Simulation summary

crystal	case	functional	remark	result
a-SiO2 bearing 4.1 Si–CH3 groups per nm²	one impact of a neutral 25 eV H atom, θ_i = 0°, impact parameters 0.98 Å to H (1.2 Å above the top) and 1.54 Å to H (1.4 Å above the top), T = 0 K, depth zero at the host's topmost atom and positive inward	r2SCAN molecular dynamics	one trajectory, not a mean; a learned potential made the glass	kinetic energy of the projectile (at 0.1 fs) 25.02 eV; kinetic energy of the projectile (at 1 fs) 25.01 eV; kinetic energy of the projectile (at 2 fs) 24.89 eV; kinetic energy of the projectile (at 2.9 fs) 24.45 eV; kinetic energy of the projectile (at 3.8 fs) 23.53 eV; kinetic energy of the projectile (at 4.7 fs) 23.13 eV
rearranged NH2/NH-functionalized a-Si3N4 surface	one impact of a neutral 50 eV Ar atom, normal incidence, impact parameter 1.32 Å to N (3.1 Å below the top) and 1.86 Å to another N (2.8 Å below the top), slab at 0 K, depths below the host's highest atom, negative above it	r2SCAN molecular dynamics	one trajectory, not a mean; a learned potential made the glass	kinetic energy of the projectile (at 0.8 fs) 50.03 eV; kinetic energy of the projectile (at 5 fs) 50.02 eV; kinetic energy of the projectile (at 9.2 fs) 49.88 eV; kinetic energy of the projectile (at 13.4 fs) 48.92 eV; kinetic energy of the projectile (at 17.6 fs) 44.63 eV; kinetic energy of the projectile (at 22.9 fs) 28.60 eV
clean Si0.5Ge0.5(100) p(2x2) slab with tilted dimers	one impact of a neutral 15 eV Ar atom, 0° off-normal, 0 K slab, initial line of flight 0.80 Å from Ge in the top layer and 1.81 Å from Ge at z = 1.5 Å, depth z positive into the slab from the outermost host atom	r2SCAN molecular dynamics	one trajectory, not a mean	kinetic energy of the projectile (at 1.3 fs) 15.00 eV; kinetic energy of the projectile (at 8.9 fs) 14.88 eV; kinetic energy of the projectile (at 16.7 fs) 14.19 eV; kinetic energy of the projectile (at 24.8 fs) 11.42 eV; kinetic energy of the projectile (at 34.8 fs) 4.78 eV; kinetic energy of the projectile (at 37.2 fs) 4.01 eV
bare Si(100), with buckled dimers (p(2×2))	one impact of a neutral 25 eV Ar atom, incident at 75° from the normal, on a line that passes 0.90 Å from Si at the top and 1.96 Å from Si 0.7 Å below the top, slab at 0 K, depths below the host's highest atom, negative above it	r2SCAN molecular dynamics	one trajectory, not a mean	kinetic energy of the projectile (at 152.1 fs) 19.94 eV